Computed values

r2SCAN+rVV10 gives cesium tungsten bromide (Cs₂WBr₆) [Fm3̄m] a net magnetic moment μ of 0.0 μB per atom. r2SCAN gives lanthanum platinum silicide (La₂PtSi₃) [Pmma] a net magnetic moment μ of 0.0 μB per atom.